Calculated properties

r2SCAN+D3(BJ) predicts that C26H10F4S4 (space group P21/c) has a longest center-to-vertex distance in the S coordination polyhedron of 1.762 Å.